Simulation summary

| compound | space group | system | theory | mean distance to the nearest neighbour [Å] | shortest distance from Al to its first shell of neighbours [Å] | longest distance from Al to its first shell of neighbours [Å] |
|---|---|---|---|---|---|---|
| AlBNP | Pmm2 | uniaxially strained by +2.4% along [001], zero transverse strain | r2SCAN meta-GGA | 1.802 | 1.928 | 1.928 |